According to AM05, ordered Ge0.625Sn0.375 (space group R3m, no. 160) has a volume of 27.9 Å³/atom.
According to Stillinger-Weber (force field), Hg2Zn3S2Te3 (space group R3m, no. 160) has a volume of 26.7 Å³/atom.